Calculated properties

* Ni$_3$CoSn$_3$ (Cm, #8): DFT (r2SCAN) total magnetic moment per atom 0.26 μ_B/atom
* epsilon-Pu (Im$\bar{3}$m, #229): DFT (r2SCAN) (remark: not the ground state) total magnetic moment per atom 6.12 μ_B/atom
* VSe (P6$_3$/mmc, #194): DFT (PBEsol) (remark: not the ground state) total magnetic moment per atom 1.01 μ_B/atom
* MnFeSe$_2$ (P$\bar{4}$m2, #115): TM total magnetic moment per atom 0.92 μ_B/atom